First-principles data

crystal & symmetry & system & theory & result \\
\hline
Be3MgGe4P8 & C2 & - & r2SCAN meta-GGA & electron effective mass 0.55 mₑ \\
KAgHgS2 (potassium silver mercury sulfide) & C2/m & (010) biaxial strain, ε = -1.5% & HLE16 & computed minimum direct energy gap 1.480 eV \\